Simulation summary

baddeleyite-type HfO2, Li substitutional on Hf (LiHf), M_tot = 2 μ_B at q = +1, M_tot = 1 μ_B at q = 0; DD-r2SCAN (remark: the same atoms are lower as another defect; such values missed their lab check); effective phonon energy at charge +1, +1/0 configuration coordinate 33 meV; lattice relaxation energy in charge state 0, starting from the relaxed structure of charge state +1 1.57 eV; Huang–Rhys factor on the q = 0 potential energy surface, starting from the q = +1 structure 36; effective phonon energy at charge 0, +1/0 configuration coordinate 40 meV; emission FWHM at 0 K for electron capture in charge state +1 0.59 eV